DFT results

reaction Ru(dmbd)(CO)3* + O* → Ru(CO)3* + CH3C(CH2)C(CH2)(CH3)O* on Ru(0001), dmbd: 2,3-dimethylbutadiene by harmonic transition-state theory on r2SCAN+rVV10//rev-vdW-DF2 (remark: the same calculation in rev-vdW-DF2 missed its lab check on barriers; a ligand is bound by another atom than usual; only an estimate, as no saddle converged) => log10 k_fwd (s⁻¹ per site, unit coverages) at 200 °C -10.4, log10 k_fwd (s⁻¹ per site, unit coverages) at 300 °C -6.0, log10 k_fwd (s⁻¹ per site, unit coverages) at 400 °C -2.9
elementary step MoF6* + H* → MoF5* + HF* on Mo(111) by harmonic transition-state theory on RPBE//rev-vdW-DF2 (remark: only an estimate, as no saddle converged; further bonds break past the saddle) => log10 k_fwd (s⁻¹ per site, unit coverages) at 200 °C 4.9, log10 k_fwd (s⁻¹ per site, unit coverages) at 300 °C 6.0, log10 k_fwd (s⁻¹ per site, unit coverages) at 400 °C 6.8, log10 of the backward rate constant in site⁻¹ s⁻¹ at 300 °C and unit coverages 6.7